Simulation summary

Calculations on the Ag_As (q = 0) defect (4-fold site) in Ba2Ag4BiAs3 [P-4m2] (30-atom cell, μi = μi(pure element)) with HSE (remark: doubtful: it includes the strain energy of another functional's geometry) yield an E_form of 0.1 eV.

Calculations on the V_Hf (q = 0) defect (site 1 of 3) in ScHf5N6 [C2/m] (36-atom cell, μi = μi(pure element)) with PET-MAD-S 1.6 (machine-learned potential) yield an E_form of 1.9 eV.

Calculations on a neutral H interstitial in Pb7Se4Te3 [Immm] (28-atom cell, from the pure elements) with r²SCAN yield an E_form of 1.4 eV.

With LDA, we obtain for the V_Y (q = 0) defect in YSc3Ni4 [R-3m] (32-atom cell, μi = μi(pure element)) (remark: doubtful: it includes the strain energy of another functional's geometry) an E_form of 3.6 eV.